First-principles data

- ordered Ge$_{0.5}$Si$_{0.5}$O$_{2}$ (C222$_{1}$), (1 1 0) face, 5.0-Å-thick slab: GGA-PBEsol valence band maximum below the vacuum level 8.48 eV
- BrHg$_{2}$P (R3m), (11$\bar{2}$0) face, 6.5-Å-thick slab: LDA valence band maximum below the vacuum level 5.54 eV